Simulation summary

With HSE06, we obtain for a Li substitutional on In (LiIn) in InN (remark: this method missed its lab check) a highest stable charge of 2 e and a lowest stable charge of 0.00 e.